DFT results

Sr2TeI2 in P-3m1 (at 300 K) was studied in r2SCAN+rVV10, where its median speed (heat carriers along the best direction) equals 1.1 km/s and its median lifetime (heat carriers along the best direction) equals 17 ps. Zr5Sb3S in P63/mcm, hexagonal (evaluated at temperature T = 600 K) was studied in r2SCAN meta-GGA (remark: metallic, and in good metals electrons carry most of the heat; the lattice part leaves out scattering by electrons, so may be too high), where its lattice thermal conductivity (a) equals 1.8 W/(m K), its lattice thermal conductivity (b) equals 1.8 W/(m K) and its lattice thermal conductivity (c) equals 2.0 W/(m K).